At the r2SCAN+U, quasi-harmonic to first order level, α-CuI₂O₆ shows an average linear thermal expansion coefficient at 300 K (r2SCAN+U) of 23.6 10⁻⁶/K, an average Grüneisen parameter at 300 K (r2SCAN+U) of 0.95 and a (∂p/∂T)_V (300 K, r2SCAN+U) of 2.07 MPa/K.